crystal & symmetry & case & method & average O–N bond length over 2 bonds to the defect O [angstrom] \\
\hline
beta-Si3N4 & P63/m & vacancy of Si next to interstitial O, charge +3, C1 symmetry & HSE06 at r2SCAN's lattice & 1.388 \\